Computed values

With BEEF-vdW, we obtain for Se₂SnTa [P6₃/mmc, #194] a DOS within ~0.2 eV of EF of 0.416 states/eV per atom. With OFR2, we obtain for Al₆TiW₂ [C222, #21] a DOS within ~0.2 eV of EF of 0.764 states/eV per atom. With OFR2, we obtain for AgLaNi₄ [F-43m, #216] a DOS within ~0.2 eV of EF of 1.069 states/eV per atom. With LAK, we obtain for C₅Nb₂Ta₂V [R3m, #160] a DOS within ~0.2 eV of EF of 0.369 states/eV per atom.